crystal	space group	case	functional	lowest optical phonon frequency at Γ (imaginary shown as negative) [cm^-1]
TiVCN	R3m, no. 160	-	SevenNet-l3i5 (machine-learned potential)	125.9
CdAu2SiTe4	I-42m, no. 121	-	GGA-PBEsol	16.79
LaYInAl intermetallic	F-43m, no. 216	-	r²SCAN	123.7
ordered OsSi0.75Ge0.25	R3, no. 146	lattice fixed to that of V4Si3Ge	GGA-PBEsol	118.9
orthorhombic CuSrO2	-	-3% biaxial (010) strain at constant perpendicular cell length	GGA-PBEsol	75.92
Cu2Cd2SiGe	P-6m2, no. 187	-	GGA-PBEsol	-61.95
Ba2HfS2Se2	I4/mmm	+2.4% biaxial strain in the (001) plane	rVV10+SOC	46.54
LuMgNO	P4/mmm	+2% biaxial strain in the (110) plane	r²SCAN	45.25